Computed values

- Ti4MnCu intermetallic (#123): GGA-PBEsol N(E) within ~0.2 eV of EF 1.347 states/eV per atom
- Rb2N2F (C2/m), +3.6% shear strain between [001] and [010]: PET-MAD-S 1.6 (machine-learned potential) E(ε) − E(0) 1.188 meV atom⁻¹, shear stress σs 0.464 GPa
- ordered Cs0.75Na0.25Te (#71): r²SCAN orientationally averaged effective hole mass (harmonic average) 1.033 mₑ
- RuCrIr6 intermetallic (#123): PBEsol+DMFT (remark: not the ground state) calculated band gap 0.00 eV
- C7H4BrNS (#4): LDA calculated band gap 2.57 eV
- C8O4Se2 (#58), under an applied pressure of 1 GPa: rVV10 calculated Eg (direct) 1.040 eV
- Sc3CoPt2 intermetallic (#123), under an applied pressure of 4 GPa: PBEsol+SOC (remark: doubtful) maximum atom-resolved spin moment 0.493 μ_B
- MgTiCdGa intermetallic (#47), -1% (010) biaxial strain: r²SCAN lattice parameter a 3.940 Å, lattice parameter b 4.122 Å, c lattice constant 4.309 Å, crystallographic density Dx 6.034 g/cm3, ⟨dNN⟩ 2.851 Å, d_min(Ti–first shell) 2.851 Å
- TaFe6Cd (P4/mmm): WC N(E) within ~0.2 eV of EF 0.751 states/eV per atom, spin polarisation near the Fermi level -52.47 %, maximum atom-resolved spin moment 2.278 μ_B
- CaNiO (calcium nickel oxide) (#131): HSE06 calculated band gap 0.00 eV
- Nb4Ni3 intermetallic (#191), at the lattice parameters of Nb4Au3: r²SCAN c33 210.8 GPa, c44 52.43 GPa, isotropic Poisson ratio (VRH) 0.178, isotropic aggregate VP 4.657 km/s, shear sound speed (polycrystalline) 2.916 km/s, θD from elastic constants 365.9 K
- LaPdAs (lanthanum palladium arsenide) (#187): SOGGA bulk modulus K 106 GPa